DFT results

| compound | case | functional | remark | result |
|---|---|---|---|---|
| SiO2 (amorphous, 4.1 surface F per nm²) | reaction MoOCl4 → MoOCl3* + Cl*, in-plane cell area 1.45 nm² | r2SCAN+rVV10 | one patch of a glass that a learned potential made; the slab has a lower form | dTS(Cl–Si) of the bond formed in the reaction 2.28 angstrom; Si–O separation at the saddle point for the bond that breaks 2.25 angstrom; lower bound on ν_imag of the transition state 155 cm^-1 |
| β-Si3N4(0001) with 6.0 Cl and 6.0 NH per nm² | bis(ethylcyclopentadienyl)ruthenium adsorbed, 1.50 nm² cell | HSE06-D3(BJ)//r2SCAN+rVV10 | not checked against measurements | ΔE_ads for the molecularly adsorbed state (negative = stable) -0.68 eV |